Simulation summary

Formula, Symmetry, Case, Functional, Result
VTa2Nb2, P-1, -, DFT (LDA), density of states within about 0.4 eV of the Fermi level 1.413 states/eV per atom
Ge5C, P-6m2, -, r²SCAN+SOC, density of states within about 0.4 eV of the Fermi level 0.116 states/eV per atom
Y6In3PN2, C2/m, constrained to the Sc6In3PN2 lattice, DFT-r2SCAN, density of states within about 0.4 eV of the Fermi level 0.391 states/eV per atom
Ca3MgAg2, P4/mmm, -, DFT (LDA), density of states within about 0.4 eV of the Fermi level 0.741 states/eV per atom
CaZn2AlGa, F222, -, DFT (LDA), density of states within about 0.4 eV of the Fermi level 0.335 states/eV per atom; energy of mixing from CaZn2Al2 and CaZn2Ga2 in the I4/mmm structure -4.381 meV/atom
Ta4Nb2C5N, Cm, -, DFT-HSE06, density of states within about 0.4 eV of the Fermi level 0.535 states/eV per atom; energy of mixing from Ta2NbN3 and Ta2NbC3 in the Amm2 structure -1.626 meV/atom
Ti3WSSe7, Pm, -, DFT (LDA), density of states within about 0.4 eV of the Fermi level 0.577 states/eV per atom
HfGa3, Fmmm, -, DFT-r2SCAN, density of states within about 0.4 eV of the Fermi level 0.260 states/eV per atom
Y3AlN, Pm-3m, -, DFT (LDA), density of states within about 0.4 eV of the Fermi level 0.369 states/eV per atom; shear modulus (Hill average) 74.54 GPa; Young's modulus (Hill average) 179.5 GPa; elastic constant C11 213.1 GPa; elastic constant C12 45.06 GPa; elastic constant C44 68.82 GPa
Zr3Ir6Fe2Co, C2/m, -, LDA (VWN), density of states within about 0.4 eV of the Fermi level 1.038 states/eV per atom; spin polarisation near the Fermi level -24.35 %; largest spin moment on one atom 1.821 μB
LaW2Si2C, P4/mmm, -, rev-vdW-DF2, density of states within about 0.4 eV of the Fermi level 0.449 states/eV per atom
Ta3NbAs4O4, P1, -, BLYP, density of states within about 0.4 eV of the Fermi level 0.390 states/eV per atom
BaRu2P2, Fmmm, -, DFT-HSE06, density of states within about 0.4 eV of the Fermi level 0.240 states/eV per atom
Ti2Au2In3Ga, Fmmm, -, r²SCAN+SOC, density of states within about 0.4 eV of the Fermi level 0.508 states/eV per atom; energy of mixing from TiAuIn2 and TiAuGa2 in the P4/mmm structure 26.31 meV/atom
PtCu3, Pm-3m, -, DFT-r2SCAN, density of states within about 0.4 eV of the Fermi level 0.436 states/eV per atom
FeNiPd2P2, P-4m2, -, DFT-r2SCAN, density of states within about 0.4 eV of the Fermi level 0.290 states/eV per atom; highest zone-centre vibration of the computed cell 445.1 cm⁻¹
Pd2CuAgSn8, I4/mmm, -, DFT-HSE06, density of states within about 0.4 eV of the Fermi level 0.353 states/eV per atom; highest zone-centre vibration of the computed cell 154.2 cm⁻¹; energy of mixing from PdAgSn4 and PdCuSn4 in the P4/mmm structure 0.509 meV/atom
SrCaRu2Si2, P4mm, -, TPSS, density of states within about 0.4 eV of the Fermi level 0.431 states/eV per atom
Ta5NbCd3Ag, Amm2, -, DFT (LDA), density of states within about 0.4 eV of the Fermi level 0.572 states/eV per atom
CrTe2 (chromium ditelluride), Pa-3, -, r²SCAN+rVV10, density of states within about 0.4 eV of the Fermi level 0.648 states/eV per atom; spin polarisation near the Fermi level 7.10 %; largest spin moment on one atom 3.369 μB
In3Ga3N4Sb2, P3m1, -, DFT-r2SCAN, density of states within about 0.4 eV of the Fermi level 0.184 states/eV per atom
MgScCu2, Immm, -, HSE12s, density of states within about 0.4 eV of the Fermi level 0.560 states/eV per atom
Ba2Sr2Mg4Si3Ge, I4mm, -, r²SCAN+SOC, density of states within about 0.4 eV of the Fermi level 0.095 states/eV per atom
TaZrSi, I4/mmm, -, DFT-HSE06, density of states within about 0.4 eV of the Fermi level 0.501 states/eV per atom
Ba6SrCa2Zn3, Cmm2, -, DFT-r2SCAN, density of states within about 0.4 eV of the Fermi level 1.121 states/eV per atom; highest zone-centre vibration of the computed cell 139.7 cm⁻¹; energy of mixing from Ba2SrZn and Ba2CaZn in the P4mm structure 1.971 meV/atom
CrAu3, Pm-3m, -, DFT (LDA), density of states within about 0.4 eV of the Fermi level 0.555 states/eV per atom; spin polarisation near the Fermi level 20.76 %; largest spin moment on one atom 3.643 μB
La3AsPSe, C2/c, -, DFT (LDA), density of states within about 0.4 eV of the Fermi level 0.315 states/eV per atom
Ca2Rh6GaSnGe2, P-6m2, -, OFR2, density of states within about 0.4 eV of the Fermi level 0.486 states/eV per atom
Ta2Nb3Bi, Amm2, -, DFT-r2SCAN, density of states within about 0.4 eV of the Fermi level 0.704 states/eV per atom; highest zone-centre vibration of the computed cell 220.4 cm⁻¹; energy of mixing from Nb5Bi and Ta5Bi in the Cmmm structure 25.88 meV/atom
Cr2InB2, Cmmm, -, DFT-PBEsol, density of states within about 0.4 eV of the Fermi level 0.721 states/eV per atom; highest zone-centre vibration of the computed cell 905.0 cm⁻¹
Fe4Co2Al3Si3, Imm2, -, DFT-PBEsol, density of states within about 0.4 eV of the Fermi level 0.355 states/eV per atom; shear modulus (Hill average) 149.2 GPa; Young's modulus (Hill average) 369.0 GPa; highest zone-centre vibration of the computed cell 418.4 cm⁻¹; energy of mixing from Co2AlSi and Fe2AlSi in the Fm-3m structure -37.16 meV/atom; Poisson's ratio (Hill average) 0.237
Sc4AsS3, I4/mmm, -, SCAN+rVV10, density of states within about 0.4 eV of the Fermi level 0.457 states/eV per atom